Calculated properties

PBEsol run on AsSn2Te (R3m, #160), Al(As), 1 in 7 finished: near-Fermi-level density of states (DOS, window half-width ≈ 0.4 eV) = 0.392 states/eV per atom
r2SCAN run on Mo2Nb2S10W, vanadium substituting for molybdenum (site 2 of 2) in a sheet, 1 in 4 finished: WF = 6.1 eV
r2SCAN run on MgPd6Ga8, (10-11) film, about 12 Å thick (on the ordered crystal's own axes), with Sn for the outermost Ga finished: WF = 4.6 eV
AM05 run on CaO6PbSn2 (Amm2, #38) finished: average high-frequency dielectric constant = 4.683, polarization-averaged long-wavelength refractive index = 2.164
HSE06 run on Mg5O6Zn (P-3m1, #164), In(Zn), 1 in 4 finished: substitutional energy = 2.9 eV
r2SCAN run on HfPtSi (0 1 0) (P2_1/m, #11), 7.8 Å film finished: average nearest-neighbor distance = 2.530 angstrom, slab thickness between the outermost nuclei = 6.263 angstrom, minimum interatomic distance = 2.384 angstrom
r2SCAN+rVV10 run on Ge2Se3Sn2Te (Pm, #6) finished: unit-cell edge length a = 9.302 angstrom, b = 4.030 angstrom, c = 11.40 angstrom
r2SCAN run on AuRh3Y4 (P4/mmm, #123), Au(Rh)× (site 1 of 2), 32-atom cell finished: near-Fermi-level density of states (DOS, window half-width ≈ 0.4 eV) = 0.536 states/eV per atom
r2SCAN run on AlCaGePt2 (P4/nmm, #129), Pb(Al), 10% Pb finished: unit-cell edge length a = 4.207 angstrom, c = 10.65 angstrom, mean distance between the dopant and its 4 nearest neighbours = 2.718 angstrom, relative change in volume per atom = 1.464 %
r2SCAN run on BiIn4Te2 (I4_1/amd, #141), Cl(Te), 1 in 8 (remark: doubtful: the cells may differ in a second way, such as a distortion that only some of them made, so their differences needn't come from the stated change) finished: mean distance between the dopant and its 6 nearest neighbours = 3.161 angstrom, relative change in volume per atom = 0.846 %
r2SCAN+SOC run on Ag2Au (Immm, #71) (remark: doubtful: it includes the strain energy of another functional's geometry) finished: E_f = -0.1 eV/atom
PBEsol run on OSY (Cmce, #64) finished: lowest zone-centre optic mode frequency (negative when imaginary) = 74.31 1/cm
HISS run on Zn2SiO4 (R-3), Mg substituting for Zn (site 2 of 2), 1 in 12 finished: computed widest DOS gap near the Fermi level EF = 5.945 eV, computed HOMO-LUMO energy gap ΔEHL = 5.945 eV; vs expt.: undoped Zn2SiO4 (willemite, R-3): band gap 5.4 eV
LDA run on AuF12Sb2 (P-1, #2), V(F)× (site 6 of 6), 30-atom cell (remark: doubtful: the average over energy may be far from the value at the Fermi level itself, and can even change the other way) finished: near-Fermi-level density of states (DOS, window half-width ≈ 0.4 eV) = 0.207 states/eV per atom
SevenNet-0+D3(BJ) (machine-learned potential) run on N4Ta3V (P-6m2, #187) finished: volume = 10 Å^3/atom
HSE06+D3(BJ) run on NbBr2I2 (Immm), Cl substituting for Br, 1 in 12 finished: computed widest DOS gap near the Fermi level EF = 1.765 eV, computed HOMO-LUMO energy gap ΔEHL = 1.765 eV